DFT results

With optB88-vdW//rev-vdW-DF2, we obtain for θ-CuAl2(101), Al/Cu-terminated, covered by an atomic Si adlayer (simulation cell of 1.41 nm² in the surface plane) (remark: not checked against measurements; the surface itself rearranges; lies above a mixture of thinner and denser layers in rev-vdW-DF2) an E_form per adsorbate (mean, 6.4 nm⁻², reference states SiH4(g), H2(g)) of -0.04 eV and an E_form per adsorbate (mean, 8.5 nm⁻², reference states SiH4(g), H2(g)) of 0.06 eV. Calculations on an adlayer of BH on Ir(100) (1.19 nm² cell) with rev-vdW-DF2 yield an E_form per adsorbate (mean, 14.3 nm⁻², reference states BH3(g), H2(g)) of -2.25 eV, an E_form per adsorbate (mean, 15.9 nm⁻², reference states BH3(g), H2(g)) of -2.15 eV and an E_form per adsorbate (mean, 21.0 nm⁻², reference states BH3(g), H2(g)) of -1.78 eV. With rev-vdW-DF2, we obtain for an adsorbed layer of N(CH3)2 on Al-terminated NiAl(100) (simulation cell of 1.0 nm² in the surface plane) (remark: not checked against measurements; a forced packing, past saturation) an average formation energy per adsorbate at a coverage of 7.0 nm⁻², relative to gas-phase CH4, NH3 and H2 of 1.80 eV. With rev-vdW-DF2, we obtain for an adlayer of CH3C on Rh(100) (1.16 nm² cell) an E_form per adsorbate (mean, 0.9 nm⁻², reference states CH4(g), H2(g)) of 0.75 eV, an E_form per adsorbate (mean, 3.4 nm⁻², reference states CH4(g), H2(g)) of 0.77 eV, an E_form per adsorbate (mean, 5.2 nm⁻², reference states CH4(g), H2(g)) of 0.81 eV, an E_form per adsorbate (mean, 6.9 nm⁻², reference states CH4(g), H2(g)) of 0.85 eV, an E_form per adsorbate (mean, 7.7 nm⁻², reference states CH4(g), H2(g)) of 1.02 eV and an E_form per adsorbate (mean, 8.6 nm⁻², reference states CH4(g), H2(g)) of 1.18 eV.